Computed values

CuMgP in P63mc, #186, (11-20)-oriented surface, 11.8 Å thick by SCAN+rVV10 -> ionisation energy 3.9 eV
CdSn3Se4 in R-3m, (10-10) surface, 4.8 Å film by DFT-HSE06 (remark: doubtful: the cells may differ in a second way, such as a distortion that only some of them made, so their differences needn't come from the stated change) -> ionisation energy 4.6 eV
AlSe in P63mc, sheet, 2 layers by DFT (LDA) -> ionisation energy 5.8 eV
AlGaAsSb in Pmm2, #25, (010)-oriented surface, 18.8 Å thick by HISS -> ionisation energy 5.3 eV
perovskite RuYO3, (100)-oriented surface, 5.8 Å thick by vdW-DF-C09 (remark: doubtful) -> ionisation energy 4.4 eV
YSeO3F in P21/m, #11, (010)-oriented surface, 7.0 Å thick by r²SCAN+D3(BJ)-ATM -> ionisation energy 6.9 eV
Hg2ZnS3 in Cmc21, (100) surface, 6.0 Å film by DFT-r2SCAN -> ionisation energy 6.0 eV
Ca2MnBr6 in C2/m, sheet, 2 layers by DFT-HSE06 -> ionisation energy 7.6 eV
Cd5STe4 in I-4m2, #119, (100)-oriented surface, 6.8 Å thick by DFT-HSE06 -> ionisation energy 5.7 eV
Ag3KTe2 in C2/m, #12, (110)-oriented surface, 8.6 Å thick by MS-B86bl -> ionisation energy 3.9 eV
LiNaTe in Pnma, #62, (100)-oriented surface, 11.4 Å thick by DFT-HSE06 -> ionisation energy 5.9 eV
AuSr2Sb in Fm-3m, #225, (110)-oriented surface, 8.2 Å thick by DFT-r2SCAN -> ionisation energy 3.2 eV